Simulation summary

3C-SiC, H$_{C}$ by G0W0@r²SCAN + r²SCAN relaxation energies (remark: not converged with the cell's size; not checked against measurements) → ε(+/0) − E$_{v}$ 2.20 eV
defect complex of W_Ga and H near the interface of amorphous Al$_{2}$O$_{3}$ on amorphous InGa$_{3}$Zn$_{2}$O$_{8}$, 0.6 Å into the amorphous InGa3Zn2O8 from interface 1 by HISS (remark: one site in one model; a metastable level in HSE06; the glass itself may hold the carrier; the same calculation in HSE06 missed its lab check) → thermodynamic charge-state transition energy (+2/+1) measured from the valence band top of amorphous InGa$_{3}$Zn$_{2}$O$_{8}$ 3.78 eV
Zn at the (10-13)[1-210] symmetric tilt grain boundary in hcp Ru, substituting on the most open Ru site, one solute atom per 0.67 nm² by DFT (r2SCAN) (remark: this method missed its lab check) → ΔE$_{seg}$ (bulk Ru substitutional reference, negative = exothermic segregation) -0.43 eV
the reaction SiH2Cl* → SiH2* + Cl* on Ni(111) by harmonic transition-state theory on optB88-vdW//rev-vdW-DF2 (remark: the same calculation in rev-vdW-DF2 missed its lab check on barriers) → log10(k$_{f}$/s⁻¹) at 200 °C 9.5, log10(k$_{f}$/s⁻¹) at 300 °C 10.0, log10(k$_{f}$/s⁻¹) at 400 °C 10.3, log₁₀(k_−1/s⁻¹), reverse step, per site with θ = 1 for each reacting adsorbate, T = 300 °C 8.1
a-InGaZnO$_{4}$ (cooling rate 3 K/ps), O atom (bonded to 2 In, 1 Ga and 1 Zn; 2.72 Å from the defect) at an O vacancy (charge +2; the missing O was bonded to 1 In, 2 Ga and 1 Zn; nearest metals In at 2.2 Å, Zn at 2.4 Å, Ga at 2.5 Å, Ga at 2.8 Å and In at 3.1 Å) by LAK on r²SCAN geometries (remark: such values missed their lab check; a learned potential made the glass) → ¹⁷O QCC (C_Q) -3.79 MHz
Si0.5Ge0.5(100)-(2×1), with one Cl on each dimer atom, recoil ejection of SiCl from the surface, kick along the outward normal to the group SiCl as a whole, which has 1 Si-Si and 2 Si-Ge bonds to the surface and whose Si lies 2.05 Å below the highest atom, 1.22 nm² cell at 0 K, one trajectory after a recoil of 7.958 eV by r²SCAN molecular dynamics → spin magnetic moment within the atom-centered spheres of the SiCl at 12.23 fs into the trajectory 0.00 Bohr magnetons, spin magnetic moment within the atom-centered spheres of the SiCl at 23.89 fs into the trajectory 0.00 Bohr magnetons, spin magnetic moment within the atom-centered spheres of the SiCl at 37.22 fs into the trajectory 0.22 Bohr magnetons, spin magnetic moment within the atom-centered spheres of the SiCl at 57.04 fs into the trajectory 0.11 Bohr magnetons, spin magnetic moment within the atom-centered spheres of the SiCl at 74.9 fs into the trajectory 0.09 Bohr magnetons, spin magnetic moment within the atom-centered spheres of the SiCl at 99.19 fs into the trajectory 0.12 Bohr magnetons
amorphous Ga-Zn oxide (Ga:Zn = 1:2), O atom (of a hydroxyl; neighbours Zn at 2.00 Å (which has 4 O), Zn at 2.06 Å (4 O), Zn at 2.08 Å (4 O); H at 0.970 Å; 0.97 Å from the defect) at interstitial H (charge -1; as a hydroxyl; nearest metals Zn at 2.4 Å, Ga at 2.5 Å, Zn at 2.5 Å, Zn at 2.5 Å and Ga at 3.0 Å) by LAK on r²SCAN geometries (remark: such values missed their lab check; a learned potential made the glass; metals trap two of the electrons, and in HSE06 such forms are almost never as stable as charge +1) → ¹⁷O QCC (C_Q) -6.61 MHz, asymmetry parameter η of the electric field gradient tensor 0.30
gas-phase dissociation WF5(OEt)⁻ → WF4(OEt)⁻ + F by ωB97M-V//ωB97X-D3(BJ) (remark: not checked against measurements) → dissociation energy (T = 0 K) 5.63 eV
gaseous Pt(acac)2, name: bis(acetylacetonato)platinum by ωB97X-D3(BJ) → ZPE 6.239 eV
amorphous Al$_{2}$O$_{3}$ with 7.2 OH per 100 Å² of surface, reaction O-H* + GaMe3 → O-GaMe2* + CH4 (GaMe3 = trimethylgallium), 1.11 nm² cell, gas at 10 Pa by transition-state theory on rev-vdW-DF2//r²SCAN+rVV10 (remark: this method missed its lab check on sticking probabilities; includes a surface proton's move; one patch of a glass that a learned potential made; the slab has a lower form) → log10 of the net rate per site in s⁻¹ at 150 °C, ignoring competing reactions 4.4, log10 of the net rate per site in s⁻¹ at 250 °C, ignoring competing reactions 4.3, log10 of the net rate per site in s⁻¹ at 350 °C, ignoring competing reactions 3.9, log10 of the net rate per site in s⁻¹ at 450 °C, ignoring competing reactions 3.4
SiF$_{4}$ adsorbed on monolayer MoS$_{2}$ (freestanding), coverage 0.72 per nm², intact by r²SCAN+rVV10 → d$_{min}$(Si_ads···S_surf), nonbonded 3.46 Å, largest change in Si-F bond length on adsorption 0.002 Å
bare Co(0001) slab, reaction Ru(tmm)(CO)3 → C7H5O3Ru* + H* (by C-H scission; Ru(tmm)(CO)3 = tricarbonyl(trimethylenemethane)ruthenium) at a full inhibitor layer of (dimethylamino)trimethylsilane (bound by SiMe3(NMe2) → SiC5H14N* + ½ H2; 2.0 per nm²), less one molecule per cell,, 1.47 nm² cell by r²SCAN+rVV10 (remark: an unconfirmed saddle) → d(C–H) of the reacting pair at the TS 1.74 Å, d(H–Co) of the reacting pair at the TS 3.16 Å, d(C–Co) of the reacting pair at the TS 3.24 Å
Al$_{2}$O$_{3}$ on (001) germanium, Al atom (bonded to 5 O at 1.80 to 2.18 Å; 6.0 Å into the amorphous Al2O3 from the interface) in a stack by PBEsol ΔSCF on HSE06 geometries (remark: atoms' shifts narrowly missed their lab check; one small model of the interface; the frozen core made Al's shifts 12% off in test molecules) → Al 2p binding energy shift relative to the average inside the amorphous Al$_{2}$O$_{3}$ 0.37 eV, initial-state contribution to the Al 2p core-level shift relative to the mean line inside the amorphous Al$_{2}$O$_{3}$ 0.36 eV, screening contribution to the Al 2p binding energy shift relative to the average in the amorphous Al$_{2}$O$_{3}$ interior 0.01 eV
AlP in F$\bar{4}$3m, #216, interstitial-type Frank partial dislocation, Burgers vector 1/3⟨111⟩, line along ⟨110⟩, fault plane (111), lowest core structure found, dipole array with cores 19 Å apart by dielectric-dependent r²SCAN hybrid on r²SCAN geometries (remark: the same calculation in HSE06 missed its lab check) → energy of the highest occupied state above the bulk valence band maximum, taken over both cores, for a bulk band gap of 2.58 eV 1.21 eV, lowest empty electronic level of the two cores, referenced to the bulk E$_{v}$ (E$_{g}$,bulk = 2.58 eV) 2.06 eV
clean NiAl(110) surface, C atom (bonded to H and 2 C, and to Ni of the surface; one of 2 alike) of intact adsorbed thiophene, coverage 1.08 per nm² by r²SCAN ΔSCF on r²SCAN+rVV10 geometries (remark: not checked against measurements) → core-level C 1s binding-energy shift (relative to C bonded to H and 2 C in gaseous thiophene, after adding the adsorbate-free surface's work function) -1.23 eV, initial-state part of the C 1s shift (relative to C bonded to H and 2 C in gaseous thiophene, after adding the adsorbate-free surface's work function) 1.86 eV, final-state (screening) part of the C 1s shift (relative to C bonded to H and 2 C in gaseous thiophene, after adding the adsorbate-free surface's work function) -3.09 eV
Ta_Ir in the first atomic plane of stepped Ir(211) by BEEF-vdW on rescaled rev-vdW-DF2 geometries (remark: the same calculation in rev-vdW-DF2 missed its lab check on pure metals) → formation energy of substitutional Ta on the Ir site (referenced to the elemental solids) -1.52 eV, E$_{seg}$ (vs. equivalent site 4.6 Å deep, negative when this site is preferred) 0.47 eV